Computed values

At the r2SCAN+rVV10 level, the reaction Ta(NtBu)(NMe2)3 → Ta(NtBu)(NMe2)2* + NMe2* (Ta(NtBu)(NMe2)3 = (tert-butylimido)tris(dimethylamido)tantalum) at a full inhibitor layer of (dimethylamino)trimethylsilane (bound by SiMe3(NMe2) → SiC5H14N* + ½ H2; 2.0 per nm²), less one molecule per cell, on bare Mo(110) (1.54 nm² cell) shows a Ta–N distance between the reacting atoms in the transition state of 2.99 Å and a N–Mo distance between the reacting atoms in the transition state of 2.10 Å.